| crystal | symmetry | functional | remark | result | experiment |
|---|---|---|---|---|---|
| cubic NTi3Zr3 | Fd-3m | r²SCAN | - | volume 17.6 A^3/atom | - |
| rhombohedral Ni2Sb3 | R-3c | r²SCAN | metallic, and in good metals electrons carry most of the heat | bulk modulus divided by modulus of rigidity 2.48; speed of longitudinal sound waves 4.35 km s⁻¹; transverse speed of sound 2.23 km s⁻¹; Debye sound velocity vD 2.49 km s⁻¹; Debye temperature θD 275 K; theoretical minimum κL 0.67 W/m·K | - |
| monoclinic CoO6RhSr2 | C2/m | HSE06 | - | calculated energy gap for one spin direction 3.26 eV | - |
| monoclinic C36H38N4O2 | C2 | HSE06 | - | calculated electronic band gap 3.42 eV | - |
| triclinic Ca2MgMn2O8·2H2O | P-1 | r²SCAN+U shifted to the HSE06 gap | - | direct absorption onset at α = 1 μm⁻¹ 3.76 eV; calculated offset of the absorption onset above the band gap 0.12 eV; direct absorption onset at α = 10 μm⁻¹ 3.82 eV; direct absorption coefficient at 589 nm 0.00 per μm; photovoltaic efficiency limit of a 0.5 μm film from direct optical transitions 0.4 % | - |
| orthorhombic Pt4Sc5Si6 | Immm | r²SCAN | - | imaginary part of the interband dielectric function at 0.5 eV 33; imaginary part of the interband dielectric function at 0.75 eV 24; imaginary part of the interband dielectric function at 1 eV 20; imaginary part of the interband dielectric function at 1.25 eV 18; imaginary part of the interband dielectric function at 1.5 eV 19; imaginary part of the interband dielectric function at 2 eV 19 | - |
| orthorhombic Mo14NbZr | Cmmm | r²SCAN | - | abs. cross section per particle volume (small sphere in water, 400–700 nm) 9.6 μm²/μm³; abs. cross section per particle volume (small sphere in water, 700–1350 nm) 3.7 μm²/μm³ | - |
| RbMnPO4 | P21 | r²SCAN+U | - | bulk modulus divided by modulus of rigidity 2.30; speed of longitudinal sound waves 4.15 km s⁻¹; transverse speed of sound 2.18 km s⁻¹; Debye sound velocity vD 2.43 km s⁻¹; Debye temperature θD 288 K; theoretical minimum κL 0.75 W/m·K | - |
| TiNb3O6 | R-3 | HSE06 | - | calculated electronic band gap 1.37 eV | - |
| stibioclaudetite (AsO3Sb) | - | r²SCAN+rVV10 | - | in-plane electron effective mass 1.1 m₀; density-of-states mass of conduction electrons 1.6 m₀; effective conduction band density of states (300 K) 5.3e+19 cm⁻³; gap to the next-higher conduction band 0.08 eV; effective mass of a hole (m*h) 3.4 m₀; hole mass mh along the layers 4.7 m₀ | - |
| monoclinic Ca3CoNb2O9 | P21/c | r²SCAN+U | - | Co 3d orbital occupancy per atom 7.2; occupied Co 3d band centre relative to the VBM -2.43 eV; Nb 4d orbital occupancy per atom 2.6; occupied Nb 4d band centre relative to the VBM -4.23 eV; O 2p orbital occupancy per atom 5.1; occupied O 2p band centre relative to the VBM -2.77 eV | - |
| B2 CoFe | - | r²SCAN | - | DOS at the Fermi level 0.32 per eV per atom | - |
| B1 CdSe | - | GW (G0W0@HSE06) | - | calculated smallest direct gap 1.98 eV; quasiparticle weight at the valence band maximum 0.79; Z factor at the conduction band edge 0.81 | CdSe (P63mc): band gap = 1.7 eV (300 K) |
| C4H5N3 | Cmc21 | HSE06 | - | calculated smallest direct gap 6.05 eV; calculated energy gap including spin-orbit interaction 6.01 eV | - |
| monoclinic C10H13BiI2O2 | C2/c | r²SCAN+rVV10 | - | energy separation between the two highest valence bands 0.00 eV | - |
| monoclinic C14H12N2O6 | P21/c | HSE06 | - | calculated smallest direct gap 3.54 eV; calculated energy gap including spin-orbit interaction 3.50 eV | - |
| Hf3ZrO8 | P-1 | r²SCAN | - | r2SCAN band gap without spin-orbit coupling 4.43 eV | - |
| tetragonal Ca2Rh3RuSi4 | P-4m2 | r²SCAN | - | free-carrier plasma frequency 4.03 eV; Fermi-surface rms average of vF 5.63 ×10⁵ m/s; λ × ρ0 17.9 ×10⁻¹⁶ Ω m²; ωp,min 3.77 eV; maximum plasma energy ħω_p 4.50 eV; ρ × λ (best axis) 16.0 ×10⁻¹⁶ Ω m² | - |
| monoclinic BeRbSe3Ti | P21/m | r²SCAN+rVV10 | - | PDOS(EF) of titanium 3d orbitals per eV per atom of Ti 0.82; PDOS(EF) of selenium 4p orbitals per eV per atom of Se 0.044 | - |
| monoclinic InS4Sb | P2/m | r²SCAN+rVV10 | - | b-axis hole effective mass 0.33 m₀; mh* (35° from c*) 2.3 m₀; hole band mass in a direction inclined at 35° to [100] 4.6 m₀ | - |
| cubic AgF6P | Fm-3m | r²SCAN shifted to the HSE06 gap | - | direct absorption onset at α = 10 μm⁻¹ 8.96 eV; direct absorption coefficient at 589 nm 0.00 per μm; photovoltaic efficiency limit of a 0.5 μm film from direct optical transitions 0.0 % | - |
| monoclinic Na3O6TlY2 | C2/m | r²SCAN | - | average Bader charge of Na 0.87 e; average Bader charge of Tl 1.44 e; average Bader charge of Y 2.17 e; average Bader charge of O -1.40 e | - |
| tetragonal BaGaIrMg2 | P4/mmm | r²SCAN | - | bulk modulus divided by modulus of rigidity 1.93; speed of longitudinal sound waves 4.20 km s⁻¹; transverse speed of sound 2.33 km s⁻¹; Debye sound velocity vD 2.59 km s⁻¹; Debye temperature θD 263 K; theoretical minimum κL 0.57 W/m·K | - |
| rhombohedral Ba2InPd6Si | R-3m | r²SCAN | - | volume 22.6 A^3/atom | - |